Simulation summary

Q: What does CCSD(T)//PBE0-D3(BJ) give for the gas-phase reaction InBr2 → InBr + Br (remark: not checked against measurements)?
A: The bond dissociation enthalpy at 298 K is 128.1 kJ mol⁻¹.